r²SCAN run on LaZrC (space group Pmmn) finished: volume = 22.6 Å³/atom
TM run on tetragonal Ru2IrSi3 (space group #123) finished: density of states within about 0.2 eV of the Fermi level = 0.495 states/eV per atom